r²SCAN+rVV10 gives NaICl4 (sodium tetrachloroiodate) (space group I4/mcm, #140) a magnetic moment per atom of 0.00 μB per atom. HSE06 gives SeO2 (selenium dioxide) (space group Pmc21, #26) a theoretical direct gap Eg^dir of 4.92 eV. r²SCAN+rVV10 with independent particles and HSE06's gap, at 589 nm gives KCuS (space group Pnma) a birefringence at 589 nm (if below the direct band gap) of 0.489 and an index of refraction at λ = 589 nm (if hν is below the direct bandgap) of 2.07. r²SCAN+rVV10 predicts that CsPaF6 (space group R-3, #148) has a theoretical energy gap of 4.82 eV.